{"compound": "the reaction CH3NH* → CH3N* + H* on Ru(10-15)", "method": "rev-vdW-DF2", "remark": "this method missed its lab check", "transition-state energy relative to the adsorbed reactant [eV]": 0.95}